rev-vdW-DF2 gives SiH2Br2* → SiH2Br* + Br* on the Si-terminated tetragonal WSi2(112) surface a d_TS(Si-Br), breaking bond of 2.40 Å, a TS imaginary mode frequency with a frozen slab (absolute value) of 93 1/cm, a transition-state net Bader charge of the adsorbate of -0.10 e and a ΔE_ZPE‡ for the forward reaction of -0.03 eV. rev-vdW-DF2 predicts that the splitting of surface-bound COOH into surface-bound CO2 and one hydrogen adatom on the nickel/silicon-terminated (010) face of NiSi (b the shortest axis, c the longest) has a d_TS(O-H), breaking bond of 1.29 Å, a TS imaginary mode frequency with a frozen slab (absolute value) of 1371 1/cm, a transition-state net Bader charge of the adsorbate of -1.30 e and a ΔE_ZPE‡ for the forward reaction of -0.19 eV. DFT-HSE06 gives the Σ43 (761)[-111] symmetric tilt grain boundary in diamond-cubic Si (remark: from thin grains and few k-points, so it can be tenths of an eV off; may depend on the cell's size) a theoretical band gap of 1.33 eV, a highest occupied state energy referenced to the bulk valence-band maximum of 0.01 eV and a lowest unoccupied state energy referenced to the bulk conduction-band minimum of 0.19 eV. harmonic transition-state theory on optB88-vdW//rev-vdW-DF2 predicts that decomposition of adsorbed CHCHC to adsorbed CHC and adsorbed CH on the Ru(10-15) surface (remark: the same calculation in rev-vdW-DF2 missed its lab check on barriers) has a log10 k_fwd (s⁻¹) at 200 °C of -0.5, a log10 k_fwd (s⁻¹) at 300 °C of 1.9, a log10 k_fwd (s⁻¹) at 400 °C of 3.6 and a log10 of the reverse rate constant in s⁻¹ at 300 °C, per site at unit coverages of -1.6. r2SCAN on r2SCAN+rVV10 geometries gives the reaction Al-O + H2 → Al-H + H-O of one molecule with one Al-O bond in glassy Al2O3 (single typical site: bond length 1.83 Å, Al under attack with 5 O neighbors, departing O with 3 Al neighbors and angles to the bond of 98° and 107°) (remark: not checked against measurements; a learned potential made the glass; the search is unsure in glasses with a metal) an encounter complex energy relative to the infinitely separated molecule and glass of 1.25 eV. PBEsol + Kubo-Greenwood predicts that random substitution of carbon by chlorine in titanium carbide in No. 225 (6% of C sites, equivalent to 2.9 per 100 total lattice sites, no thermal vibrations, isotropic average) (remark: not checked against measurements; the extrapolation to zero broadening is over 20% unsure) has a residual electrical resistivity of 68.2 μΩ·cm and a residual resistivity per unit defect concentration of 24 μΩ cm per % of sites. rev-vdW-DF2 predicts that SiH2Cl2 on the bare copper (100) surface (adsorbed as the whole molecule, 0.99 per square nanometre) (remark: the same calculation in r2SCAN+rVV10 missed its lab check; at best metastable, as a reacted form is lower in r2SCAN+rVV10) has an energy of adsorption, negative when adsorption is favorable of -0.59 eV. DFT-r2SCAN gives the recoil ejection of OH from the surface of aminated monoclinic HfO2(001), with 3.8 bridging NH2 and 3.8 bridging OH per nm² (OH launched as a whole along the outward normal, its O having 2 bonds to surface Hf and lying 1.69 Å below the outermost atom, 1.06 nm² surface cell, T = 0 K) a mean length of its O-Hf bonds to the surface (before the kick) of 2.15 Å, a O-H bond length within the group (before the kick) of 1.00 Å, a net Bader charge on the group before the kick of -0.70 e, a net Bader charge of the kicked oxygen atom prior to recoil of -1.37 e and an avg. Bader charge (bonded Hf neighbors, pre-kick) of 2.58 e. PBE0-D3(BJ) predicts that gaseous TiCl4(py) (py: pyridine) has a Ti-Cl bond distance, center to ligand of 2.201 Å, a Ti-N bond distance, center to ligand of 2.341 Å, an intrinsic atomic orbital charge on the central Ti of 1.21 e and a q_Bader(Ti), central atom of 2.11 e. optB88-vdW on rev-vdW-DF2 geometries predicts that an ordered monolayer of the sulfonic acid C8H18O3S (R-SO3H → RSO3* + H*, R = octyl, H* on a surface anion) on adsorbate-free anatase TiO2(101) (surface density 2.58 molecules per nm², 1 in each cell) (remark: this kind of calculation missed its lab check; such changes were mostly too negative) has a surface-dipole contribution to the work function change on coating (vacuum-level step, no band bending) of -0.19 eV. r2SCAN-D4/SMD//B3LYP-D4 with no outer waters and a literature proton hydration energy predicts that the aqueous-phase conversion of [Fe(OH)3(H2O)]⁻ to [Fe(OH)4]²⁻ with release of H⁺ (remark: the same calculation in ωB97M-V/SMD missed its lab check; the method's mean absolute error on like measurements is 4.0 log units) has an ionisation constant pKa at 25 °C of 17.6. ωB97X-D3(BJ) gives gaseous Ti(iPr)Cl3 (name: trichloro(isopropyl)titanium) a ZPVE of 2.646 eV. r2SCAN-D4//ωB97X-D3(BJ) gives the gas-phase dissociative ionization e⁻ + CrOF2 → CrOF⁺ + F + 2 e⁻ (remark: not checked against measurements) a 0 K thermochemical limit for the reaction of 14.50 eV. LAK on r2SCAN geometries predicts that an H atom (neighbours Ga at 1.68 Å (which has 4 O), In at 2.07 Å (5 O); nearest O at 2.48 and 2.50 Å) at an O vacancy holding two H (charge +2; as one H on metal and a hydroxyl; the missing O was bonded to 2 In, 1 Ga and 1 Zn; nearest metals Ga at 2.0 Å, In at 2.2 Å, Zn at 2.5 Å, In at 2.5 Å and Zn at 3.2 Å) in non-crystalline InGaZnO4 (remark: such values missed their lab check, which had only other elements; a learned potential made the glass) has a ²H quadrupole coupling C_Q (eQV_zz/h) of 0.048 MHz and a quadrupolar asymmetry parameter η_Q of 0.62. PBE0-D3(BJ)/SMD//B3LYP-D4 with 12 explicit outer waters gives the aqueous equilibrium [Ni(SO4)(H2O)5] + SO4²⁻ ⇌ [Ni(SO4)2(H2O)4]²⁻ + H2O (ligand, in any protonation state: sulfate) (remark: the same calculation in ωB97M-V/SMD missed its lab check; the method's mean absolute error on like measurements is 2.2 log units; a structure keeps a stray imaginary mode) a log₁₀ K_bind (25 °C) of 3.4. transition-state theory on RPBE//r2SCAN+rVV10 gives the etch step F2(g) → F (near the surface, with no covalent bond to it) + F (on the site's own Si), with none of the surface's bonds parted, where F isn't free, but shares its unpaired electron with O, 2.1 Å away (the first reaction of F2 near the Si-O back bond of (*O)3SiF) on OH-terminated α-cristobalite SiO2(101) (4.9 single silanols/nm²) (surface unit cell of 1.63 nm²) (remark: r2SCAN+rVV10 missed its lab check on barriers; a lower path may exist; a spin crossing wasn't calculated; another bond may react more easily) a log10 of the rate of passing over the activation barrier in s⁻¹ per available site, gas reactant at 1 Torr, 25 °C of -18.6, a log10 of the rate of passing over the activation barrier in s⁻¹ per available site, gas reactant at 1 Torr, 250 °C of -9.3 and a log10 of the rate of passing over the activation barrier in s⁻¹ per available site, gas reactant at 1 Torr, 600 °C of -4.1. harmonic transition-state theory on r2SCAN+rVV10//rev-vdW-DF2 predicts that AlH(N(CH3)3)* dissociation to Al(N(CH3)3)* and H* on the Ir(111) surface (remark: the same calculation in rev-vdW-DF2 missed its lab check on barriers; a bond is so stretched that an adsorbate may be little more than its pieces) has a log10 k_fwd (s⁻¹) at 200 °C of 11.9, a log10 k_fwd (s⁻¹) at 300 °C of 12.1 and a log10 k_fwd (s⁻¹) at 400 °C of 12.3. DFT-HSE06 predicts that Ge on Si's site next to interstitial H in beta-Si3N4 in P63/m (in its lowest form at each charge) (remark: not checked against measurements) has a variation in defect formation energy with Fermi level at the top of the valence band, charge state +1, isotropic volume change of -1.5% of 146 meV, a variation in defect formation energy with Fermi level at the top of the valence band, charge state +1, isotropic volume change of +1.5% of -143 meV, a strain-induced shift in formation energy under -2% in-plane biaxial strain on (001), q = +1, E_F = E_VBM of 326 meV, a strain-induced shift in formation energy under +2% in-plane biaxial strain on (001), q = +1, E_F = E_VBM of -340 meV, a formation energy at -1% strain under [100] uniaxial stress relative to the unstrained crystal, charge state +1, energetically most favourable orientation, Fermi level at the valence band maximum of 38 meV and a formation energy at +1% strain under [100] uniaxial stress relative to the unstrained crystal, charge state +1, energetically most favourable orientation, Fermi level at the valence band maximum of -57 meV. r2SCAN+rVV10 predicts that calcium and hafnium co-doped AlN, rocksalt phase, at 8.33% and 8.33% of the cation sites, respectively (zero pressure, one Al40Ca4Hf4N48 SQS) (remark: not checked against measurements) has a lattice parameter a of 4.174 Å. scalar-relativistic r2SCAN gives an isolated pair of neutral Rh and Xe atoms (lowest electronic state found, positive if the Xe end is positive) a net electric dipole at a pair distance of 0.8 Å of 2.33 D, a net electric dipole at a pair distance of 0.9 Å of -3.44 D, a net electric dipole at a pair distance of 1 Å of 1.79 D, a net electric dipole at a pair distance of 1.1 Å of 1.15 D, a net electric dipole at a pair distance of 1.2 Å of 0.13 D and a net electric dipole at a pair distance of 1.3 Å of -0.39 D. ωB97M-V//ωB97X-D3(BJ) predicts that the gas-phase reaction CH3C(O)OH + Si(O)(OSiH3)3 → CH2C(O)OH + Si(OH)(OSiH3)3 (second reactant: a molecular model of a non-bridging oxygen, which is an Si-O radical; surface modeled: silica) has an Eckart tunneling correction factor for the highest transition state at 100 °C of 1, an Eckart tunneling correction factor for the highest transition state at 200 °C of 1, an Eckart tunneling correction factor for the highest transition state at 300 °C of 1 and an Eckart tunneling correction factor for the highest transition state at 400 °C of 1. rev-vdW-DF2 gives CH2CHCH2 adsorbed on Co/Si-terminated CoSi(100) (1.17 nm² surface supercell) an electron work function at a surface coverage of 6.8 nm⁻² of 4.26 eV and an average Bader charge per adsorbate at a coverage of 6.8 nm⁻² of -0.54 e. r2SCAN + spin-orbit coupling predicts that Y4RuCd in No. 216 (DFT-r2SCAN optimised crystal structure) has a ρ₀λ product (constant mean free path approximation) of 64.5 ×10⁻¹⁶ Ω m². r2SCAN+rVV10 gives an inhibitor layer of methanethiol (bound by MeSH → CH3S* + ½ H2) on bare Mo(110) surface (0.7 molecules per nm² in a 1.54 nm² surface cell) (remark: its electronic state is in doubt) a mean interatomic distance of the S-Mo bonds to the surface of 2.43 Å, a mean Q_Bader of a molecule's largest adsorbed fragment of -0.58 e and a change in cell dipole moment relative to the uninhibited surface, positive with the positive end outward of 0.41 e Å.